According to DFT-r2SCAN, interstitial Co in 4H-SiC [P63mc] (4H polytype, charge -1) (remark: such values missed their lab check) has an initial-state chemical shift of the C 1s binding energy with respect to the defect-free host, averaged over 4 atoms located 2.0 Å from the center of the defect of -0.17 eV, an initial-state chemical shift of the C 1s binding energy with respect to the defect-free host, averaged over 5 atoms located 3.6 Å from the center of the defect of -0.35 eV and an initial-state C 1s BE shift vs. pristine bulk (one atom, 4.8 Å from defect center) of -0.38 eV.